Simulation summary

crystal & symmetry & system & functional & remark & result \\
\hline
HfSTe & C2/m, No. 12 & - & rVV10 & - & density of states within about 0.2 eV of the Fermi level 0.143 states/eV per atom \\
InMgBi & F-43m & at 3 GPa & rSCAN & - & density of states within about 0.2 eV of the Fermi level 0.269 states/eV per atom; mean Fermi velocity 7.341 10⁵ m/s \\
Si$_3$Ge$_2$Sn & P3m1, No. 156 & - & PBEsol+SOC & - & density of states within about 0.2 eV of the Fermi level 0.090 states/eV per atom \\
TiWGe & P4/nmm, No. 129 & - & DFT-LDA & - & density of states within about 0.2 eV of the Fermi level 0.748 states/eV per atom \\
Ba$_2$AgAu$_4$As$_3$ & P$\bar{4}$m2, No. 115 & - & HSE06 hybrid DFT & - & density of states within about 0.2 eV of the Fermi level 0.237 states/eV per atom \\
K & Im-3m & - & HSE06 hybrid DFT & - & density of states within about 0.2 eV of the Fermi level 0.654 states/eV per atom; mean Fermi velocity 9.642 10⁵ m/s \\
Cs$_2$LiCdF$_6$ & I4/mmm, No. 139 & - & DFT-LDA & doubtful: the average over energy may be far from the value at the Fermi level itself, and can even change the other way & density of states within about 0.2 eV of the Fermi level 0.835 states/eV per atom \\
YAg & Pm$\bar{3}$m, No. 221 & - & vdW-DF2 & - & density of states within about 0.2 eV of the Fermi level 0.722 states/eV per atom; mean Fermi velocity 4.982 10⁵ m/s \\